First-principles data

When an O atom (bonded to 1 Ga and 2 Zn at 1.78 to 1.93 Å) in amorphous gallium zinc oxide with an atomic Ga:Zn ratio of 1:2 (defect-free, melt-quenched sample 2) is calculated with LAK on r2SCAN geometries (remark: such values missed their lab check; a learned potential made the glass), the electric quadrupole coupling constant C_Q of the O-17 nucleus is 4.78 MHz.

We ran LAK on r2SCAN geometries on an O atom (bonded to 1 In, 2 Ga and 1 Zn; 2.98 Å from the defect) at interstitial H (charge -1; as H on metal; nearest metals Ga at 1.8 Å, In at 2.0 Å, Ga at 2.9 Å, In at 2.9 Å and In at 3.0 Å) in non-crystalline InGaZnO4 (remark: such values missed their lab check; a learned potential made the glass; usually not the lowest form at this charge) and found that its electric quadrupole coupling constant C_Q of the O-17 nucleus is 3.20 MHz.

When an O atom (bonded to 3 In at 2.08 to 2.18 Å) in non-crystalline In2O3 (defect-free, melt-quenched sample 2) is calculated with HSE06 on r2SCAN geometries (remark: such values missed their lab check; a learned potential made the glass), the electric quadrupole coupling constant C_Q of the O-17 nucleus is 3.11 MHz.

We ran LAK on r2SCAN geometries on an O atom (bonded to 2 In and 1 Ga at 1.88 to 2.12 Å) in amorphous In-Ga oxide (In:Ga = 3:1) (defect-free, quenched sample 3) (remark: such values missed their lab check; a learned potential made the glass) and found that its electric quadrupole coupling constant C_Q of the O-17 nucleus is -3.73 MHz.

When an O atom (bonded to 1 In, 1 Ga and 2 Zn at 1.95 to 2.13 Å) in amorphous 3:1:1 indium-gallium-zinc oxide (defect-free, melt-quenched sample 2) is calculated with r2SCAN with semicore states (remark: such values missed their lab check; a learned potential made the glass), the electric quadrupole coupling constant C_Q of the O-17 nucleus is 3.19 MHz.

We ran HSE06 on r2SCAN geometries on an O atom (bonded to 2 In and 2 Ga; to 2 In and 1 Ga without the defect; 3.05 Å from the defect) at an O vacancy holding two H (charge +2; as one H on metal and a hydroxyl; the missing O was bonded to 2 In, 1 Ga and 1 Zn; nearest metals Zn at 2.0 Å, Ga at 2.1 Å, In at 2.5 Å, In at 2.9 Å and Ga at 3.2 Å) in amorphous 1:2:1 indium-gallium-zinc oxide (remark: such values missed their lab check; a learned potential made the glass) and found that its electric quadrupole coupling constant C_Q of the O-17 nucleus is -3.58 MHz.

When an O atom (bonded to 1 In and 3 Zn at 1.94 to 2.17 Å) (the higher in coupling of 2 such) in amorphous In-Zn oxide (In:Zn = 1:5) (defect-free, quenched sample 1) is calculated with r²SCAN (remark: such values missed their lab check; a learned potential made the glass), the electric quadrupole coupling constant C_Q of the O-17 nucleus is 2.69 MHz and the quadrupolar asymmetry parameter η_Q is 0.84.

When an O atom (bonded to 2 In and 1 Ga; to 3 In and 1 Ga without the defect; 2.21 Å from the defect) at interstitial H (charge +1; as a hydroxyl; nearest metals In at 2.6 Å, In at 2.7 Å, In at 2.7 Å, In at 3.0 Å and Ga at 3.0 Å) in amorphous indium gallium oxide with an atomic In:Ga ratio of 1:1 is calculated with r²SCAN (remark: such values missed their lab check; a learned potential made the glass; includes a lasting rearrangement of the glass), the electric quadrupole coupling constant C_Q of the O-17 nucleus is 4.15 MHz and the quadrupolar asymmetry parameter η_Q is 0.68.